First-principles data

the reaction Si3H8* → SiH3SiH2* + SiH3* on Si-terminated tetragonal MoSi2(112) precovered with 9.7 CO per nm² (1.24 nm² cell) was studied in harmonic transition-state theory on optB88-vdW//rev-vdW-DF2 (remark: the same calculation in rev-vdW-DF2 missed its lab check on clean surfaces' barriers; the layer has a lower arrangement that the search missed; the surface itself rearranges; counts from the reactant's rearranged layer; may include a further rebuilding of the surface; only an estimate, as no saddle converged), where its log10 of the reaction probability per collision from the gas (300 °C, if the layer doesn't block it) equals -22.1.